Computed values

| Crystal | Symmetry | Theory | Remark | E_f [eV/atom] |
|---|---|---|---|---|
| NbWMoSe6 | P3m1 | r2SCAN+SOC | doubtful: it includes the strain energy of another functional's geometry | -0.76 |
| FeMn | Pmma | MACE-MPA-0 (machine-learned potential) | - | -0.02 |
| C6H12Cl2HgN4Te3 | P-1 | r2SCAN+rVV10 | - | -0.11 |
| Pb3Zn2Sn3S8 | Cm | GGA-PBEsol | - | -0.47 |